Simulation summary

Task: estimate the r2SCAN+rVV10 result for CaAu2F12 in C2.
Answer: monolayer thickness excluding van der Waals radii 7.12 Å, interlayer spacing in the crystal 9.43 Å and shortest interatomic distance between layers 2.81 Å

Q: What does r2SCAN+rVV10 give for PaHICl in R3m?
A: The monolayer thickness excluding van der Waals radii is 4.11 Å, the relaxation strain of the exfoliated layer is 0.0 %, the interlayer spacing in the crystal is 7.30 Å and the shortest interatomic distance between layers is 3.91 Å.

Task: estimate the r2SCAN+rVV10 result for titanium(IV) sulfide (TiS2) in P-3m1.
Answer: monolayer thickness excluding van der Waals radii 2.81 Å, relaxation strain of the exfoliated layer 0.0 %, interlayer spacing in the crystal 5.74 Å and shortest interatomic distance between layers 3.53 Å

Q: What does r2SCAN+rVV10 give for Ca2CuSi in R3m?
A: The monolayer thickness excluding van der Waals radii is 3.62 Å, the relaxation strain of the exfoliated layer is 1.8 %, the interlayer spacing in the crystal is 7.47 Å and the shortest interatomic distance between layers is 4.30 Å.

Task: estimate the r2SCAN+rVV10 result for hafnium(IV) telluride (HfTe2) in P-3m1.
Answer: monolayer thickness excluding van der Waals radii 3.49 Å, relaxation strain of the exfoliated layer 0.0 %, interlayer spacing in the crystal 6.76 Å and shortest interatomic distance between layers 4.00 Å

Task: estimate the r2SCAN+rVV10 result for Ba3Pt in Cmmm.
Answer: monolayer thickness excluding van der Waals radii 4.19 Å, interlayer spacing in the crystal 6.96 Å and shortest interatomic distance between layers 4.23 Å

Task: estimate the r2SCAN+rVV10 result for AgScP2S6 in P-31c.
Answer: monolayer thickness excluding van der Waals radii 3.34 Å, relaxation strain of the exfoliated layer 0.0 %, interlayer spacing in the crystal 6.46 Å and shortest interatomic distance between layers 3.71 Å

Q: What does r2SCAN+rVV10 give for Se2O2F2 in C2?
A: The monolayer thickness excluding van der Waals radii is 4.13 Å, the interlayer spacing in the crystal is 5.61 Å and the shortest interatomic distance between layers is 2.93 Å.

Task: estimate the r2SCAN+rVV10 result for Ba2AuAl in R3m.
Answer: monolayer thickness excluding van der Waals radii 4.16 Å, relaxation strain of the exfoliated layer 2.0 %, interlayer spacing in the crystal 8.76 Å and shortest interatomic distance between layers 5.08 Å

Q: What does r2SCAN+rVV10 give for LiInSn2Cl6 in R3?
A: The monolayer thickness excluding van der Waals radii is 5.75 Å, the relaxation strain of the exfoliated layer is -1.3 %, the interlayer spacing in the crystal is 6.92 Å and the shortest interatomic distance between layers is 3.36 Å.

Q: What does r2SCAN+rVV10 give for NaAgCl4 in P2_1/c?
A: The monolayer thickness excluding van der Waals radii is 3.02 Å, the interlayer spacing in the crystal is 5.41 Å and the shortest interatomic distance between layers is 3.41 Å.

Task: estimate the r2SCAN+rVV10 result for Mg2ZnCl6 in P-31m.
Answer: monolayer thickness excluding van der Waals radii 2.74 Å, relaxation strain of the exfoliated layer 0.0 %, interlayer spacing in the crystal 5.83 Å and shortest interatomic distance between layers 3.71 Å

Q: What does r2SCAN+rVV10 give for hafnium tritelluride (HfTe3) in Cmcm?
A: The monolayer thickness excluding van der Waals radii is 6.73 Å, the interlayer spacing in the crystal is 10.22 Å and the shortest interatomic distance between layers is 4.04 Å.

Q: What does r2SCAN+rVV10 give for YH2Br in R-3m?
A: The monolayer thickness excluding van der Waals radii is 7.08 Å, the relaxation strain of the exfoliated layer is 0.0 %, the interlayer spacing in the crystal is 10.28 Å and the shortest interatomic distance between layers is 3.86 Å.

Q: What does r2SCAN+rVV10 give for PtSeS in R-3m?
A: The monolayer thickness excluding van der Waals radii is 2.58 Å, the relaxation strain of the exfoliated layer is -0.5 %, the interlayer spacing in the crystal is 5.53 Å and the shortest interatomic distance between layers is 3.63 Å.

Task: estimate the r2SCAN+rVV10 result for CaBiSe2F in P4/nmm.
Answer: monolayer thickness excluding van der Waals radii 11.55 Å, relaxation strain of the exfoliated layer -0.5 %, interlayer spacing in the crystal 14.39 Å and shortest interatomic distance between layers 3.48 Å

Task: estimate the r2SCAN+rVV10 result for Nb2PtSe6 in C2/m.
Answer: monolayer thickness excluding van der Waals radii 3.90 Å, interlayer spacing in the crystal 6.22 Å and shortest interatomic distance between layers 3.51 Å

Q: What does r2SCAN+rVV10 give for Ba6Pd2As in C2/m?
A: The monolayer thickness excluding van der Waals radii is 3.38 Å, the interlayer spacing in the crystal is 7.75 Å and the shortest interatomic distance between layers is 4.90 Å.

Task: estimate the r2SCAN+rVV10 result for AgC3N2H6S in P-1.
Answer: monolayer thickness excluding van der Waals radii 6.15 Å, interlayer spacing in the crystal 6.70 Å and shortest interatomic distance between layers 2.30 Å

Q: What does r2SCAN+rVV10 give for SrV2F12 in P-4m2?
A: The monolayer thickness excluding van der Waals radii is 7.79 Å, the relaxation strain of the exfoliated layer is 0.0 %, the interlayer spacing in the crystal is 8.03 Å and the shortest interatomic distance between layers is 2.90 Å.

Task: estimate the r2SCAN+rVV10 result for NiAsTe4 in P2/m.
Answer: monolayer thickness excluding van der Waals radii 3.27 Å, interlayer spacing in the crystal 6.15 Å and shortest interatomic distance between layers 3.47 Å

Q: What does r2SCAN+rVV10 give for TiTe5 in Cm?
A: The monolayer thickness excluding van der Waals radii is 3.86 Å, the interlayer spacing in the crystal is 6.91 Å and the shortest interatomic distance between layers is 3.98 Å.

Task: estimate the r2SCAN+rVV10 result for C7H12AgNO3S in C2.
Answer: monolayer thickness excluding van der Waals radii 14.32 Å, interlayer spacing in the crystal 13.14 Å and shortest interatomic distance between layers 2.34 Å

Q: What does r2SCAN+rVV10 give for ZrSeS in Pmn21?
A: The monolayer thickness excluding van der Waals radii is 3.19 Å, the relaxation strain of the exfoliated layer is 0.0 %, the interlayer spacing in the crystal is 6.13 Å and the shortest interatomic distance between layers is 3.75 Å.

Task: estimate the r2SCAN+rVV10 result for Sb3SeI7 in P3m1.
Answer: monolayer thickness excluding van der Waals radii 3.73 Å, relaxation strain of the exfoliated layer -0.2 %, interlayer spacing in the crystal 6.87 Å and shortest interatomic distance between layers 4.07 Å

Q: What does r2SCAN+rVV10 give for Tm2Te5O13 in P-1?
A: The monolayer thickness excluding van der Waals radii is 10.71 Å, the interlayer spacing in the crystal is 10.40 Å and the shortest interatomic distance between layers is 2.68 Å.